Simulation summary

crystal, symmetry, case, theory, remark, result
amorphous InGaZnO4 with a low mass density of 5.53 g cm⁻³, -, "O atom (neighbours Zn at 1.86 Å (which has 3 O), In at 2.03 Å (4 O), In at 2.19 Å (6 O); 2.82 Å from the defect) at an O vacancy (charge +2; the missing O was bonded to 2 In and 1 Ga; nearest metals In at 2.4 Å, In at 2.5 Å, Ga at 2.9 Å, Ga at 3.0 Å and Zn at 3.1 Å)", LAK on r2SCAN geometries, such values missed their lab check; a learned potential made the glass, ¹⁷O quadrupole coupling constant (C_Q) 5.86 MHz; ηQ 0.49
gaseous ZnCl⁺, -, "singlet, cation of: zinc monochloride", ωB97X-D3(BJ), -, vibrational zero-point energy 0.029 eV; ωe 475 cm⁻¹
"initially bare Cu(111), after adding 9.1 Cl per nm²", -, "one impact of a neutral 25 eV Ar atom, incident along the normal, aimed at a point 0.1 Å from the middle of the widest gap between the top atoms, on a line that passes 0.09 Å from Cu 0.5 Å below the top and 1.39 Å from Cu 2.5 Å below the top, slab at 0 K, depths below the host's highest atom, negative above it", r2SCAN molecular dynamics, "one trajectory, not a mean", depth of the incident particle at 46.6 fs -1.19 Å; depth of the incident particle at 62.5 fs -1.79 Å; depth of the incident particle at 79.1 fs -2.44 Å; depth of the incident particle at 95.2 fs -3.09 Å; depth of the incident particle at 111.1 fs -3.74 Å
a-HfO2 (6.7 OH/nm²), -, "butanethiol adsorbed, 1.19 nm² supercell", optB88-vdW//r2SCAN+rVV10, not checked against measurements; one patch of a glass that a learned potential made, E_ads of the molecule (negative = bound) -1.17 eV
the reaction Al(CH3)2F* → Al(CH3)F* + CH3* on Mo(111), -, -, r2SCAN+rVV10//rev-vdW-DF2, this method puts whole depositions too far uphill, "energy change of the surface reaction, each species adsorbed on its own 0.13 eV"
free-standing (100) slab of polar orthorhombic (Pca21) ZrO2 with 6 cation layers, -, "polar axis ∥ c, double-sided H2O adsorption at 3 per 26 Å² per face", one-shot HSE06 on r2SCAN+rVV10 orbitals and geometries, not checked against measurements, energy with respect to the bulk monoclinic (P21/c) phase and isolated H2O at 0 K -17.2 meV per cation; parent bulk phase energy with the monoclinic (P21/c) bulk set to zero 62.4 meV per cation
P adsorbed on Ir(111), -, lowest-energy site at a coverage of 1.7 P/nm², rev-vdW-DF2, -, largest shift in a host atom's position 0.11 Å; host deformation energy 0.20 eV
α-quartz SiO2, P3221, "As on Si's site, charge 0, spin 1/2, about C2 symmetry, nucleus: O with 2 Si at 1.61 to 1.62 Å, 4.17 Å from the atom with the most spin, mean of 2 alike", DFT-HSE06, this charge is never the stable one, ¹⁷O hyperfine coupling (Axx + Ayy + Azz)/3 -3.50 MHz; b(¹⁷O) in A∥ = a + 2b -2.66 MHz; ¹⁷O quadrupolar coupling constant CQ -4.98 MHz; quadrupolar asymmetry parameter ηQ 0.30; net unpaired spin inside the atomic Voronoi polyhedron 0.014 electrons; l = 1 component of the spin population in the atom's PAW sphere 0.012 electrons
tantalum monoboride (TaB), #63, -, r2SCAN+rVV10//rev-vdW-DF2, not checked against measurements, formation enthalpy at 298 K including harmonic vibrational contributions -0.908 eV per atom
Ga-Zn-O in the amorphous phase (Ga:Zn at. ratio 2:1), -, "Ga atom (neighbours O at 1.86, 1.89, 1.91, 1.91 and 2.29 Å; nearest metal Ga at 2.83 Å; 4.52 Å from the defect) at an O vacancy (charge +1; the missing O was bonded to 2 Ga and 1 Zn; nearest metals Zn at 1.9 Å, Ga at 1.9 Å, Ga at 2.5 Å, Ga at 3.1 Å and Ga at 3.2 Å)", HSE06 on r2SCAN geometries, not checked against measurements; a learned potential made the glass; this method's Ga and In couplings were 30 to 70% too small in two measured radicals; the isotropic part lacks core polarization; this form is never the stable one in HSE06, A_iso(⁶⁹Ga) 44.2 MHz; smallest-magnitude principal value of the ⁶⁹Ga hyperfine tensor 42.4 MHz; ⁶⁹Ga hyperfine tensor eigenvalue of second-largest magnitude 42.7 MHz; ⁶⁹Ga HFC tensor principal value of greatest magnitude 47.4 MHz
zinc-blende gallium phosphide, #216, "Co replacing Ga, defect density 1e20 cm-3, -1 charge state, 3 unpaired spins, electron-phonon scattering not included", PBEsol (partly with r2SCAN force constants) + T-matrix and Boltzmann transport, the same calculation in r2SCAN missed its lab check on dopants that give free carriers; the defect's scattering is probably a little low; leaves out scattering by the defect's spin or reorientation; the change in the bonds probably reaches beyond the atoms calculated, mean phonon relaxation rate due to defect scattering at 0.5 THz 0.0023 ns⁻¹; mean phonon relaxation rate due to defect scattering at 1 THz 0.043 ns⁻¹; mean phonon relaxation rate due to defect scattering at 1.5 THz 0.29 ns⁻¹; mean phonon relaxation rate due to defect scattering at 2 THz 1.7 ns⁻¹; mean phonon relaxation rate due to defect scattering at 3 THz 29 ns⁻¹
reaction Ti(CH3NCH2)(N(CH3)2)3* → Ti(N(CH3)2)3* + CH3NCH2* on Si-terminated C54-TiSi2(111), -, -, rev-vdW-DF2, the surface itself rearranges, "Ti-N bond length in the transition state (breaking bond) 2.50 Å; ν_imag of the transition state (magnitude, slab frozen) 95 cm⁻¹; net Bader charge of the adsorbate at the transition state -1.11 e; E_ZPE(TS) − E_ZPE(IS) -0.04 eV"